DFT results

Calculations on GaAs (F-43m) (under a constant hydrostatic pressure of 8 GPa, in tension along [111], other stresses relaxed, stress and strain counted from the hydrostatic state) with r2SCAN yield a distance between the Ga-As neighbours that the load stretches most (at 12.5% tensile strain) of 2.581 Å, a distance between the Ga-As neighbours that the load stretches most (at 15% tensile strain) of 2.631 Å, a distance between the Ga-As neighbours that the load stretches most (at 17.5% tensile strain) of 2.703 Å, a distance between the Ga-As neighbours that the load stretches most (at 20% tensile strain) of 2.785 Å, a distance between the Ga-As neighbours that the load stretches most (at 21.4% tensile strain) of 2.829 Å and a distance between the Ga-As neighbours that the load stretches most (at 22.5% tensile strain) of 2.866 Å.